Compound, Case, Functional, Mean Bader charge of Ta [e], Mean Bader charge of Hf [e], Mean Bader charge of Mg [e], Mean Bader charge of O [e]
"Mg/Ta co-substituted Pca2₁ HfO₂ (Mg on 3.12% of cation sites, Ta on 6.25% of cation sites)", "zero external stress, random alloy modelled by one Hf₂₉Ta₂MgO₆₄ SQS", r2SCAN+rVV10, 3.04, 2.73, 1.78, -1.36